First-principles data

[r²SCAN] BBaS3 (space group #1): effective mass of electrons = 1.16 m0
[r²SCAN] ordered CsAuZn0.5Hg0.5Te2 (space group #21): effective mass of electrons = 0.34 m0
[AM05] Al3InN6Sc2 (space group #164): effective mass of electrons = 0.44 m0
[r²SCAN] CsAgC2 (space group P4/mmm): effective mass of electrons = 0.48 m0
[r2SCAN+D3(BJ)] Bi2S2Se (space group #160) (remark: doubtful: two programs disagree under rev-vdW-DF2): effective mass of electrons = 0.21 m0
[mBJ] CdMgO3Zn (space group #156): effective mass of electrons = 0.40 m0
[GGA-PBEsol] AsBr3Mg3 (space group #6): effective mass of electrons = 0.24 m0
[optB88-vdW] S6SnZr2 (space group #12): effective mass of electrons = 0.65 m0
[r²SCAN] InGa3Al2P6 (space group C222): effective mass of electrons = 0.37 m0
[r²SCAN] KNaO5S2 (space group #11): effective mass of electrons = 1.75 m0
[GGA-PBEsol] LiNaAlGaS4 (space group I-4): effective mass of electrons = 0.35 m0
[GGA-PBEsol] ordered Mg2NCl0.5I0.5 (space group #166): effective mass of electrons = 0.19 m0
[mBEEF] CsH2SI (space group Pmma): effective mass of electrons = 0.51 m0
[mTASK] HgMg5O6 (space group #10): effective mass of electrons = 0.43 m0
[HSE] HgSSe2Zn2 (space group #156): effective mass of electrons = 0.11 m0
[AM05] CdN2Ti (space group #166): effective mass of electrons = 1.15 m0
[GGA-PBEsol] AsBr3Cl3MgRb (space group #1): effective mass of electrons = 1.27 m0
[HSE] Lu2TeH4 (space group R-3m): effective mass of electrons = 0.57 m0
[rSCAN] Ba2ClSb (space group #166): effective mass of electrons = 0.43 m0
[HLE17] F4HgSr (space group #129), 2/2 superlattice: effective mass of electrons = 0.77 m0
[r2SCAN+SOC] F8Li5Lu (space group #119): effective mass of electrons = 0.73 m0
[MS-B86bl] BaPb2Te3 (space group #164): effective mass of electrons = 0.20 m0
[DFT-LDA] In2S5Sn (space group #1): effective mass of electrons = 0.20 m0
[r²SCAN] RbMgInCl6 (space group P312): effective mass of electrons = 0.82 m0
[r²SCAN] ordered Hf0.25Zr0.25Ti0.5NiGe (space group #6) (remark: doubtful): effective mass of electrons = 0.81 m0
[r2SCAN+rVV10] Co4P4SeS3 (space group R3): effective mass of electrons = 3.39 m0
[r2SCAN+SOC] Be3MgS3Se (space group #156) (remark: doubtful): effective mass of electrons = 0.53 m0
[r²SCAN] ordered Ga0.75Al0.25Sb0.5As0.5 (space group #6): effective mass of electrons = 0.07 m0
[GGA-PBEsol] RbAgH2Br4 (space group I222): effective mass of electrons = 0.35 m0
[GGA-PBEsol] ordered Rb0.5K0.5CaAs (space group #99): effective mass of electrons = 0.23 m0
[HSE] Ag2ZnGeSe2S2 (space group C2): effective mass of electrons = 0.15 m0
[SCAN+rVV10] Cs2InAs (space group Amm2) (remark: doubtful): effective mass of electrons = 0.85 m0